formula; space group; case; theory; remark; result
tetragonal Y2IrPt3Al4; #115; neutral point defect v_Y, 40-atom supercell; HSE06 hybrid DFT; -; DOS near EF (about ±0.4 eV) 0.444 states/eV per atom
tetragonal Nb3Au2; #139; point defect W_Nb (next to 2 Au and 12 Nb), dopant: W, 3.7%; DFT (PBEsol); -; DOS near EF (about ±0.4 eV) 0.631 states/eV per atom
TiMoSe3Te; P3m1; S substituting for Se (site 2 of 3), 1 in 12; vdW-DF3-opt2; -; DOS near EF (about ±0.4 eV) 0.379 states/eV per atom
tetragonal W3B2; #127; point defect Ga_B, sublattice concentration 1/12; DFT (PBEsol); -; DOS near EF (about ±0.4 eV) 0.454 states/eV per atom
Th3P4-type Pa3As4; -; neutral point defect v_As, 28-atom supercell; HSE06 hybrid DFT; -; DOS near EF (about ±0.4 eV) 1.041 states/eV per atom
monoclinic Li2HgHF6; #12; neutral point defect Li_i, 30-atom supercell; vdW-DF2; -; DOS near EF (about ±0.4 eV) 0.207 states/eV per atom
orthorhombic CoCu6Al; #47; point defect Ga_Co, sublattice concentration 1/4; r2SCAN meta-GGA; -; "DOS near EF (about ±0.4 eV) 0.328 states/eV per atom; spin polarization around the Fermi energy -2.33 %; total spin magnetic moment of the cell 2.145 Bohr magnetons; maximum local spin moment 1.928 Bohr magnetons"
Nb3Mo3CN5; P3m1; -; r2SCAN meta-GGA; -; DOS near EF (about ±0.4 eV) 0.437 states/eV per atom
hexagonal Y3O; #182; neutral point defect Y_i, 24-atom supercell; r²SCAN+D3(BJ); -; DOS near EF (about ±0.4 eV) 0.887 states/eV per atom
4H(b)-TaSe2; -; -; BEEF-vdW; -; DOS near EF (about ±0.4 eV) 0.554 states/eV per atom
tetragonal Cr2CoB2; #127; neutral point defect v_B, 40-atom supercell; HISS; doubtful: the cells may be in different spin or electronic states, so their differences needn't come from the stated change; "DOS near EF (about ±0.4 eV) 0.142 states/eV per atom; spin polarization around the Fermi energy -8.81 %; total spin magnetic moment of the cell 44.38 Bohr magnetons; maximum local spin moment 2.509 Bohr magnetons"
monoclinic Rh4Sn3As; #6; point defect Pd_Rh (next to 1 As, 2 Rh and 5 Sn), sublattice concentration 1/16; HSE06 hybrid DFT; -; DOS near EF (about ±0.4 eV) 0.272 states/eV per atom
YZrN2; P4/mmm; Ti substituting for Y, 1 in 8; DFT-LDA; -; DOS near EF (about ±0.4 eV) 0.268 states/eV per atom
orthorhombic Fe2NiPt4In; #69; -; DFT (PBEsol); -; "DOS near EF (about ±0.4 eV) 0.739 states/eV per atom; spin polarization around the Fermi energy -37.29 %; maximum local spin moment 3.045 Bohr magnetons; Fe3Pt4In–Ni3Pt4In mixing energy (Pmmm endmembers as reference) -32.00 meV atom⁻¹"
Pd5ZnSe; P4/mmm; Cu substituting for Pd (12-fold site), 1 in 20; r2SCAN meta-GGA; -; DOS near EF (about ±0.4 eV) 0.325 states/eV per atom
tetragonal BaAg3In4; #123; -; OFR2; -; DOS near EF (about ±0.4 eV) 0.433 states/eV per atom
hexagonal RhCo3; #194; neutral point defect H_i, 24-atom supercell; r2SCAN meta-GGA; -; "DOS near EF (about ±0.4 eV) 0.765 states/eV per atom; spin polarization around the Fermi energy -61.09 %; total spin magnetic moment of the cell 38.51 Bohr magnetons; maximum local spin moment 2.025 Bohr magnetons"
monoclinic Pt3Ag; #12; neutral point defect Pt_Ag, 36-atom supercell; r2SCAN meta-GGA; -; DOS near EF (about ±0.4 eV) 1.040 states/eV per atom
triclinic Sr8In2P; #2; neutral point defect v_Sr (7-fold site), 33-atom supercell; r2SCAN meta-GGA; -; DOS near EF (about ±0.4 eV) 0.820 states/eV per atom
trigonal Sc3Ir2Co; #164; -; r2SCAN meta-GGA; -; "DOS near EF (about ±0.4 eV) 0.330 states/eV per atom; spin polarization around the Fermi energy 8.54 %; Hill-averaged shear modulus GH 73.10 GPa; VRH-averaged elastic modulus E 188.7 GPa; elastic tensor component C11 250.8 GPa; elastic tensor component C12 101.1 GPa"
hexagonal Ag2V3S6Te; #189; point defect N_S (4-fold site), dopant: N, 5.56%; DFT-LDA; -; DOS near EF (about ±0.4 eV) 0.421 states/eV per atom
trigonal TaSi2; #153; point defect In_Si, sublattice concentration 1/18; r2SCAN meta-GGA; -; DOS near EF (about ±0.4 eV) 0.275 states/eV per atom
Ta2Zn3Al3; Pmmm; neutral Zn vacancy (next to 4 Al, 4 Ta and 4 Zn), 32-atom cell; r²SCAN+rVV10; -; DOS near EF (about ±0.4 eV) 0.276 states/eV per atom
rhombohedral Au5Sn; #155; point defect Y_Sn, sublattice concentration 1/4; optB88-vdW; -; DOS near EF (about ±0.4 eV) 0.303 states/eV per atom